[r²SCAN] non-crystalline In-Zn oxide of metal composition In:Zn = 1:3, O atom (bonded to 4 Zn at 1.95 to 2.02 Å), defect-free, melt-quenched sample 7 (remark: such values missed their lab check; a learned potential made the glass): nuclear quadrupole coupling constant C_Q of ¹⁷O = -1.57 MHz, electric-field-gradient (EFG) asymmetry η = 0.66
[r²SCAN] InGaZnO4 with an amorphous structure, O atom (bonded to 1 In and 3 Zn; 3.47 Å from the defect) at an O vacancy holding one H (charge -1; as H on metal; the missing O was bonded to 2 Ga and 1 Zn; nearest metals Ga at 1.4 Å, Zn at 1.9 Å, Ga at 2.3 Å, Ga at 3.0 Å and Zn at 3.4 Å) (remark: such values missed their lab check; a learned potential made the glass; it may ionize in a larger cell; metals trap two of the electrons, and in HSE06 such forms are almost never as stable as charge +1): nuclear quadrupole coupling constant C_Q of ¹⁷O = -2.79 MHz, electric-field-gradient (EFG) asymmetry η = 0.53
[HSE06 on r²SCAN geometries] amorphous Ga-Zn oxide (Ga:Zn = 2:1), O atom (bonded to 2 Ga and 1 Zn at 1.81 to 1.97 Å), defect-free, quenched sample 5 (remark: such values missed their lab check; a learned potential made the glass): nuclear quadrupole coupling constant C_Q of ¹⁷O = 5.66 MHz
[HSE06 on r²SCAN geometries] a-InGaZnO (In:Ga:Zn = 3:2:1), O atom (neighbours Ga at 1.83 Å (which has 4 O), In at 2.10 Å (6 O), In at 2.13 Å (6 O); 2.52 Å from the defect) at interstitial H (charge -1; as H on metal; nearest metals Ga at 1.7 Å, Zn at 1.7 Å, Ga at 2.4 Å, In at 2.9 Å and In at 2.9 Å) (remark: such values missed their lab check; a learned potential made the glass; usually not the lowest form at this charge): nuclear quadrupole coupling constant C_Q of ¹⁷O = 5.08 MHz, electric-field-gradient (EFG) asymmetry η = 0.73
[HSE06 on r²SCAN geometries] a-InGaZnO (In:Ga:Zn = 5:1:3), O atom (bonded to 2 In and 2 Zn; 3.32 Å from the defect) at an O vacancy with one H 2.4 Å away (charge -1; as H on metal; the missing O was bonded to 2 In, 1 Ga and 1 Zn; the metals nearest to the vacant site are In at 1.5 Å, In at 1.8 Å, Zn at 2.6 Å, Ga at 2.9 Å and Zn at 3.7 Å) (remark: such values missed their lab check; a learned potential made the glass; it may ionize in a larger cell; metals trap two of the electrons, and in HSE06 such forms are almost never as stable as charge +1): nuclear quadrupole coupling constant C_Q of ¹⁷O = -2.41 MHz
[r²SCAN] a-InGaZnO (In:Ga:Zn = 1:2:1), O atom (bonded to 2 In, 1 Ga and 1 Zn; 2.70 Å from the defect) at an O vacancy holding one H (charge +1; as H on metal; the missing O was bonded to 2 In and 1 Ga; nearest metals Ga at 1.9 Å, In at 2.3 Å, In at 2.3 Å, Zn at 3.0 Å and In at 3.7 Å) (remark: such values missed their lab check; a learned potential made the glass): nuclear quadrupole coupling constant C_Q of ¹⁷O = -3.74 MHz, electric-field-gradient (EFG) asymmetry η = 0.56
[HSE06 on r²SCAN geometries] non-crystalline Ga-Zn oxide of metal composition Ga:Zn = 1:5, O atom (bonded to 1 Ga and 3 Zn; 2.89 Å from the defect) at interstitial H (charge -1; as H on metal; nearest metals Zn at 1.6 Å, Zn at 1.7 Å, Zn at 2.5 Å, Zn at 3.0 Å and Ga at 3.0 Å) (remark: such values missed their lab check; a learned potential made the glass; usually not the lowest form at this charge; includes a lasting rearrangement of the glass): nuclear quadrupole coupling constant C_Q of ¹⁷O = 3.83 MHz
[HSE06 on r²SCAN geometries] a-InGaZnO (In:Ga:Zn = 2:1:3), O atom (bonded to 3 In and 1 Zn; 2.69 Å from the defect) at interstitial H (charge -1; as H on metal; nearest metals Zn at 1.7 Å, Zn at 1.7 Å, Zn at 2.5 Å, Zn at 2.7 Å and In at 3.0 Å) (remark: such values missed their lab check; a learned potential made the glass; usually not the lowest form at this charge; includes a lasting rearrangement of the glass): nuclear quadrupole coupling constant C_Q of ¹⁷O = 3.80 MHz
[HSE06 on r²SCAN geometries] non-crystalline Ga-Zn oxide of metal composition Ga:Zn = 1:1, O atom (bonded to 1 Ga and 3 Zn; 2.84 Å from the defect) at an O vacancy (charge 0; the missing O was bonded to 1 Ga and 2 Zn; nearest metals Ga at 1.5 Å, Zn at 1.8 Å, Zn at 2.1 Å, Ga at 2.8 Å and Ga at 3.3 Å) (remark: such values missed their lab check; a learned potential made the glass): nuclear quadrupole coupling constant C_Q of ¹⁷O = 3.46 MHz
[r²SCAN] amorphous In-Ga-Zn oxide (In:Ga:Zn = 1:1:4), O atom (bonded to 2 In and 2 Zn; 3.98 Å from the defect) at interstitial H (charge -1; as H on metal; nearest metals Zn at 1.8 Å, Ga at 1.8 Å, Zn at 2.2 Å, Zn at 2.5 Å and Zn at 2.7 Å) (remark: such values missed their lab check; a learned potential made the glass; usually not the lowest form at this charge): nuclear quadrupole coupling constant C_Q of ¹⁷O = 2.38 MHz, electric-field-gradient (EFG) asymmetry η = 0.58
[HSE06 on r²SCAN geometries] non-crystalline In-Ga oxide of metal composition In:Ga = 1:2, O atom (bonded to 3 Ga at 1.85 to 2.33 Å), defect-free, melt-quenched sample 4 (remark: such values missed their lab check; a learned potential made the glass): nuclear quadrupole coupling constant C_Q of ¹⁷O = 4.21 MHz
[r²SCAN] a-InGaZnO (In:Ga:Zn = 3:1:1), O atom (bonded to 1 In, 1 Ga and 2 Zn; 2.71 Å from the defect) at interstitial H (charge +1; as a hydroxyl; nearest metals Zn at 2.2 Å, In at 2.4 Å, In at 2.6 Å, Ga at 2.6 Å and In at 2.9 Å) (remark: such values missed their lab check; a learned potential made the glass): nuclear quadrupole coupling constant C_Q of ¹⁷O = 2.06 MHz, electric-field-gradient (EFG) asymmetry η = 0.35
[r²SCAN] non-crystalline In-Ga oxide of metal composition In:Ga = 2:1, O atom (bonded to 2 In and 2 Ga at 1.91 to 2.26 Å), defect-free, melt-quenched sample 7 (remark: such values missed their lab check; a learned potential made the glass): nuclear quadrupole coupling constant C_Q of ¹⁷O = -1.49 MHz, electric-field-gradient (EFG) asymmetry η = 0.50
[r²SCAN] amorphous In-Ga-Zn oxide (In:Ga:Zn = 1:3:2), O atom (bonded to 1 Ga and 2 Zn; 3.50 Å from the defect) at an O vacancy (charge 0; the missing O was bonded to 2 Ga and 1 Zn; nearest metals Ga at 1.5 Å, Ga at 1.6 Å, Zn at 1.9 Å, Ga at 3.5 Å and Zn at 3.5 Å) (remark: such values missed their lab check; a learned potential made the glass): nuclear quadrupole coupling constant C_Q of ¹⁷O = 4.22 MHz, electric-field-gradient (EFG) asymmetry η = 0.85
[LAK on r²SCAN geometries] non-crystalline Ga-Zn oxide of metal composition Ga:Zn = 5:1, O atom (bonded to 3 Ga; 2.70 Å from the defect) at interstitial H (charge -1; as H on metal; nearest metals Ga at 1.5 Å, Zn at 2.0 Å, Ga at 3.0 Å, Ga at 3.3 Å and Ga at 3.3 Å) (remark: such values missed their lab check; a learned potential made the glass; usually not the lowest form at this charge; includes a lasting rearrangement of the glass): nuclear quadrupole coupling constant C_Q of ¹⁷O = 6.27 MHz
[r²SCAN] a-InGaZnO (In:Ga:Zn = 2:3:1), O atom (bonded to 1 In and 2 Ga; 3.02 Å from the defect) at an O vacancy holding two H (charge +2; as one H on metal and a hydroxyl; the missing O was bonded to 2 In and 2 Ga; nearest metals Ga at 1.9 Å, Ga at 2.4 Å, In at 2.5 Å, In at 3.0 Å and In at 3.4 Å) (remark: such values missed their lab check; a learned potential made the glass): nuclear quadrupole coupling constant C_Q of ¹⁷O = 4.05 MHz, electric-field-gradient (EFG) asymmetry η = 0.34
[HSE06 on r²SCAN geometries] amorphous In-Ga-Zn oxide (In:Ga:Zn = 1:3:6), O atom (bonded to 1 In and 3 Zn at 1.92 to 2.14 Å), defect-free, quenched sample 7 (remark: such values missed their lab check; a learned potential made the glass): nuclear quadrupole coupling constant C_Q of ¹⁷O = 3.42 MHz
[HSE06 on r²SCAN geometries] non-crystalline In-Zn oxide of metal composition In:Zn = 5:1, O atom (neighbours In at 2.11 Å (which has 5 O), In at 2.16 Å (5 O), In at 2.18 Å (6 O), In at 2.49 Å (6 O); 3.35 Å from the defect) at an O vacancy with one H 2.8 Å away (charge -1; as H on metal; the missing O was bonded to 2 In and 1 Zn; the metals nearest to the vacant site are In at 1.8 Å, Zn at 1.9 Å, In at 2.5 Å, Zn at 2.7 Å and In at 3.6 Å) (remark: such values missed their lab check; a learned potential made the glass; it may ionize in a larger cell; metals trap two of the electrons, and in HSE06 such forms are almost never as stable as charge +1): nuclear quadrupole coupling constant C_Q of ¹⁷O = -2.18 MHz, electric-field-gradient (EFG) asymmetry η = 0.71
[HSE06 on r²SCAN geometries] non-crystalline In-Zn oxide of metal composition In:Zn = 1:2, O atom (bonded to 2 In and 2 Zn; 3.95 Å from the defect) at an O vacancy holding two H (charge 0; as two H on metals; the missing O was bonded to 2 In and 2 Zn; nearest metals In at 2.1 Å, Zn at 2.2 Å, Zn at 2.4 Å, In at 2.8 Å and Zn at 3.0 Å) (remark: such values missed their lab check; a learned potential made the glass; includes a lasting rearrangement of the glass): nuclear quadrupole coupling constant C_Q of ¹⁷O = 1.53 MHz
[HSE06 on r²SCAN geometries] non-crystalline In-Ga oxide of metal composition In:Ga = 1:5, O atom (bonded to 1 In and 3 Ga; 3.19 Å from the defect) at an O vacancy (charge 0; the missing O was bonded to 3 Ga; nearest metals Ga at 1.5 Å, Ga at 2.0 Å, Ga at 2.1 Å, In at 3.5 Å and Ga at 3.7 Å) (remark: such values missed their lab check; a learned potential made the glass): nuclear quadrupole coupling constant C_Q of ¹⁷O = -2.37 MHz
[r²SCAN] amorphous In-Ga-Zn oxide (In:Ga:Zn = 4:1:1), O atom (bonded to 3 In; 3.95 Å from the defect) at an O vacancy with one H 4.0 Å away (charge -1; as H on metal; the missing O was bonded to 4 In; the metals nearest to the vacant site are In at 1.7 Å, In at 1.9 Å, In at 2.0 Å, Zn at 3.7 Å and Ga at 3.8 Å) (remark: such values missed their lab check; a learned potential made the glass; metals trap two of the electrons, and in HSE06 such forms are almost never as stable as charge +1): nuclear quadrupole coupling constant C_Q of ¹⁷O = 4.57 MHz, electric-field-gradient (EFG) asymmetry η = 0.53
[LAK on r²SCAN geometries] amorphous In-Ga-Zn oxide (In:Ga:Zn = 1:1:2), O atom (bonded to 1 In, 1 Ga and 1 Zn; to 1 In, 1 Ga and 2 Zn without the defect; 1.73 Å from the defect) at an O vacancy (charge 0; the missing O was bonded to 1 In and 2 Zn; nearest metals Zn at 1.9 Å, Zn at 2.0 Å, Ga at 2.7 Å, In at 2.7 Å and Zn at 3.5 Å) (remark: such values missed their lab check; a learned potential made the glass; the sign means little, as η is near 1): nuclear quadrupole coupling constant C_Q of ¹⁷O = -3.01 MHz
[r²SCAN] non-crystalline Ga-Zn oxide of metal composition Ga:Zn = 1:2, O atom (bonded to 4 Zn; 3.38 Å from the defect) at interstitial H (charge -1; as a hydroxyl; nearest metals Zn at 2.4 Å, Zn at 2.6 Å, Zn at 2.6 Å, Zn at 2.6 Å and Zn at 2.7 Å) (remark: such values missed their lab check; a learned potential made the glass; metals trap two of the electrons, and in HSE06 such forms are almost never as stable as charge +1; includes a lasting rearrangement of the glass): nuclear quadrupole coupling constant C_Q of ¹⁷O = 1.09 MHz, electric-field-gradient (EFG) asymmetry η = 0.87
[HSE06 on r²SCAN geometries] a-InGaZnO (In:Ga:Zn = 1:4:1), O atom (bonded to 2 Ga and 1 Zn; 2.65 Å from the defect) at an O vacancy (charge 0; the missing O was bonded to 2 Ga and 1 Zn; nearest metals Ga at 1.5 Å, Ga at 1.6 Å, Zn at 2.7 Å, Ga at 3.0 Å and Ga at 3.5 Å) (remark: such values missed their lab check; a learned potential made the glass): nuclear quadrupole coupling constant C_Q of ¹⁷O = 5.88 MHz
[r²SCAN] non-crystalline In-Zn oxide of metal composition In:Zn = 1:5, O atom (of a hydroxyl; neighbours Zn at 1.99 Å (which has 5 O), Zn at 2.03 Å (4 O), In at 2.57 Å (4 O); H at 0.994 Å; 0.99 Å from the defect) at interstitial H (charge -1; as a hydroxyl; nearest metals Zn at 2.4 Å, Zn at 2.4 Å, Zn at 2.7 Å, Zn at 2.7 Å and Zn at 3.0 Å) (remark: such values missed their lab check; a learned potential made the glass; it may ionize in a larger cell; metals trap two of the electrons, and in HSE06 such forms are almost never as stable as charge +1; includes a lasting rearrangement of the glass; the sign means little, as η is near 1): nuclear quadrupole coupling constant C_Q of ¹⁷O = -3.88 MHz, electric-field-gradient (EFG) asymmetry η = 0.95
[LAK on r²SCAN geometries] a-InGaZnO (In:Ga:Zn = 3:1:2), O atom (bonded to 2 In and 1 Ga; 3.59 Å from the defect) at an O vacancy (charge +2; the missing O was bonded to 2 In, 1 Ga and 1 Zn; nearest metals In at 1.9 Å, Ga at 2.0 Å, In at 2.6 Å, In at 2.9 Å and Zn at 3.2 Å) (remark: such values missed their lab check; a learned potential made the glass; includes a lasting rearrangement of the glass; the sign means little, as η is near 1): nuclear quadrupole coupling constant C_Q of ¹⁷O = -4.65 MHz
[r²SCAN] non-crystalline In-Zn oxide of metal composition In:Zn = 2:1, O atom (bonded to 2 In and 2 Zn; 2.74 Å from the defect) at an O vacancy with one H 4.4 Å away (charge -1; as H on metal; the missing O was bonded to 2 In and 2 Zn; the metals nearest to the vacant site are In at 1.8 Å, In at 2.0 Å, Zn at 2.2 Å, Zn at 3.2 Å and In at 3.5 Å) (remark: such values missed their lab check; a learned potential made the glass; the structure isn't a minimum in HSE06; it may ionize in a larger cell; metals trap two of the electrons, and in HSE06 such forms are almost never as stable as charge +1): nuclear quadrupole coupling constant C_Q of ¹⁷O = -1.74 MHz, electric-field-gradient (EFG) asymmetry η = 0.33
[HSE06 on r²SCAN geometries] non-crystalline In-Ga oxide of metal composition In:Ga = 1:1, O atom (bonded to 1 In and 2 Ga; 3.83 Å from the defect) at interstitial H (charge -1; as H on metal; nearest metals In at 1.8 Å, Ga at 2.9 Å, Ga at 3.0 Å, Ga at 3.2 Å and Ga at 3.3 Å) (remark: such values missed their lab check; a learned potential made the glass; usually not the lowest form at this charge): nuclear quadrupole coupling constant C_Q of ¹⁷O = 5.84 MHz
[LAK on r²SCAN geometries] Ga2O3 with an amorphous structure, O atom (bonded to 3 Ga; 3.51 Å from the defect) at interstitial H (charge -1; as H on metal; nearest metals Ga at 1.7 Å, Ga at 1.8 Å, Ga at 2.6 Å, Ga at 2.9 Å and Ga at 3.2 Å) (remark: such values missed their lab check; a learned potential made the glass; usually not the lowest form at this charge): nuclear quadrupole coupling constant C_Q of ¹⁷O = 6.01 MHz
[LAK on r²SCAN geometries] a-InGaZnO (In:Ga:Zn = 10:1:1), O atom (bonded to 3 In; 3.26 Å from the defect) at an O vacancy (charge 0; the missing O was bonded to 2 In and 1 Ga; nearest metals In at 1.7 Å, Ga at 1.8 Å, In at 2.6 Å, Zn at 3.7 Å and Ga at 3.8 Å) (remark: such values missed their lab check; a learned potential made the glass): nuclear quadrupole coupling constant C_Q of ¹⁷O = 5.27 MHz
[LAK on r²SCAN geometries] a-InGaZnO (In:Ga:Zn = 2:1:2), O atom (bonded to 2 Ga and 2 Zn; 3.99 Å from the defect) at interstitial H (charge -1; as H on metal; nearest metals Zn at 1.6 Å, In at 1.9 Å, Ga at 3.4 Å, Zn at 3.5 Å and Zn at 3.5 Å) (remark: such values missed their lab check; a learned potential made the glass; usually not the lowest form at this charge; the sign means little, as η is near 1): nuclear quadrupole coupling constant C_Q of ¹⁷O = -3.00 MHz
[HSE06 on r²SCAN geometries] non-crystalline In-Ga oxide of metal composition In:Ga = 3:1, O atom (bonded to 2 In and 1 Ga; to 3 In and 1 Ga without the defect; 3.21 Å from the defect) at an O vacancy (charge +2; the missing O was bonded to 4 In; nearest metals In at 2.2 Å, In at 2.4 Å, In at 2.7 Å, In at 2.7 Å and In at 3.3 Å) (remark: such values missed their lab check; a learned potential made the glass; includes a lasting rearrangement of the glass): nuclear quadrupole coupling constant C_Q of ¹⁷O = -4.33 MHz